First-principles data

Crystal, Symmetry, Method, Result
K2MnNb6Cl18, R-3, r²SCAN+U, average QTAIM atomic volume of K 22.5 Å³; average QTAIM atomic volume of Mn 12.0 Å³; average QTAIM atomic volume of Nb 13.8 Å³; average QTAIM atomic volume of Cl 26.9 Å³
Mg₂Ir₅ZnP₂, P4/mbm, r2SCAN, average QTAIM atomic volume of Mg 5.3 Å³; average QTAIM atomic volume of Ir 19.8 Å³; average QTAIM atomic volume of Zn 11.1 Å³; average QTAIM atomic volume of P 11.9 Å³
Cu3MgScSe4, P-43m, r2SCAN, average QTAIM atomic volume of Cu 16.3 Å³; average QTAIM atomic volume of Mg 6.7 Å³; average QTAIM atomic volume of Sc 10.6 Å³; average QTAIM atomic volume of Se 32.6 Å³
LaAuOTe, Cmme, r2SCAN, average QTAIM atomic volume of La 20.3 Å³; average QTAIM atomic volume of Au 24.0 Å³; average QTAIM atomic volume of O 13.8 Å³; average QTAIM atomic volume of Te 34.7 Å³
Y2CTe, R3m, r2SCAN, average QTAIM atomic volume of Y 15.5 Å³; average QTAIM atomic volume of C 22.3 Å³; average QTAIM atomic volume of Te 36.4 Å³
Ca2PdAu3Al4, P-4m2, r2SCAN, average QTAIM atomic volume of Ca 14.2 Å³; average QTAIM atomic volume of Pd 26.3 Å³; average QTAIM atomic volume of Au 35.3 Å³; average QTAIM atomic volume of Al 9.3 Å³
Ce₃Si₂, P4/mbm, r2SCAN, average QTAIM atomic volume of Ce 25.1 Å³; average QTAIM atomic volume of Si 26.8 Å³
TiPd₂Pt, Amm2, r2SCAN, average QTAIM atomic volume of Ti 9.3 Å³; average QTAIM atomic volume of Pd 15.9 Å³; average QTAIM atomic volume of Pt 18.3 Å³
La₂PdSi₃, Imm2, r2SCAN, average QTAIM atomic volume of La 22.0 Å³; average QTAIM atomic volume of Pd 23.2 Å³; average QTAIM atomic volume of Si 21.4 Å³
MnInMoF₆, P3̄1c, r²SCAN+U, average QTAIM atomic volume of Mn 10.4 Å³; average QTAIM atomic volume of In 30.7 Å³; average QTAIM atomic volume of Mo 13.3 Å³; average QTAIM atomic volume of F 16.6 Å³
PtAgB, R-3m, r2SCAN, average QTAIM atomic volume of Pt 17.7 Å³; average QTAIM atomic volume of Ag 18.1 Å³; average QTAIM atomic volume of B 5.7 Å³
Sc₂RuAl, P4/mmm, r2SCAN, average QTAIM atomic volume of Sc 11.0 Å³; average QTAIM atomic volume of Ru 25.2 Å³; average QTAIM atomic volume of Al 24.3 Å³
Li2CeMgSe4, P2/m, r2SCAN, average QTAIM atomic volume of Li 4.0 Å³; average QTAIM atomic volume of Ce 19.0 Å³; average QTAIM atomic volume of Mg 6.3 Å³; average QTAIM atomic volume of Se 36.3 Å³
LiPuF6, R-3, r²SCAN+U, average QTAIM atomic volume of Li 2.9 Å³; average QTAIM atomic volume of Pu 14.6 Å³; average QTAIM atomic volume of F 15.4 Å³
Ba2Mn2S5, C2/m, r2SCAN, average QTAIM atomic volume of Ba 26.8 Å³; average QTAIM atomic volume of Mn 11.2 Å³; average QTAIM atomic volume of S 28.7 Å³
YIrSn, Pnma, r2SCAN, average QTAIM atomic volume of Y 15.2 Å³; average QTAIM atomic volume of Ir 27.6 Å³; average QTAIM atomic volume of Sn 20.9 Å³